ordered MoSn1.5Ge0.5 (space group Fmm2, #42), fixed Mo2Sn3Pb cell | r2SCAN meta-GGA | lowest optical phonon at the zone centre (negative if imaginary): 86.49 cm⁻¹
ordered In0.75Al0.25As (space group R3m, #160), +0.8% uniaxial strain parallel to [11-20] | r2SCAN meta-GGA | lowest optical phonon at the zone centre (negative if imaginary): 38.18 cm⁻¹